Computed values

UHBr2 (space group R3m) by r2SCAN+rVV10 => conduction-band effective mass 2.10 m_0
triclinic C$_{15}$H$_{17}$N$_{3}$ (space group P$\bar{1}$) by r2SCAN+rVV10 => conduction-band effective mass 4.30 m_0
monoclinic Fe$_{2}$Ti$_{2}$O$_{7}$ (space group C2/m) by r2SCAN+U => conduction-band effective mass 12.00 m_0
Li6NICl2 (space group C2/m) by r²SCAN => conduction-band effective mass 0.44 m_0
C16H12FNO5S (space group P-1) by r2SCAN+rVV10 => conduction-band effective mass 12.00 m_0
triclinic C$_{6}$H$_{8}$FeN$_{4}$O$_{3}$ (space group P$\bar{1}$) by r2SCAN+rVV10 => conduction-band effective mass 22.00 m_0
monoclinic Th$_{3}$As$_{2}$N$_{2}$ (space group C2/m) by r²SCAN => conduction-band effective mass 0.36 m_0
h-barium metatitanate by r²SCAN => conduction-band effective mass 0.86 m_0 [lab value: BaTiO3 (P4mm): electron mass = 6.5 m_e]
rhombohedral ScAsO$_{3}$ (space group R3m) by r²SCAN => conduction-band effective mass 1.40 m_0
monoclinic Li$_{3}$Dy$_{2}$ErS$_{6}$ (space group C2/m) by r²SCAN => conduction-band effective mass 0.47 m_0
BaGd2PdO5 (space group P4/mbm) by r²SCAN => conduction-band effective mass 3.30 m_0
monoclinic KCrGeS$_{3}$ (space group P2$_{1}$/m) by r²SCAN => conduction-band effective mass 1.10 m_0
InAlS2 (space group C2/c) by r2SCAN+rVV10 => conduction-band effective mass 0.19 m_0
orthorhombic Sr$_{2}$ScAlO$_{5}$ (space group Ima2) by r²SCAN => conduction-band effective mass 0.57 m_0
triclinic C$_{14}$H$_{8}$N$_{6}$S$_{2}$ (space group P$\bar{1}$) by r2SCAN+rVV10 => conduction-band effective mass 5.60 m_0
trigonal NaCdInCl$_{6}$ (space group P$\bar{3}$1c) by r2SCAN+rVV10 => conduction-band effective mass 0.52 m_0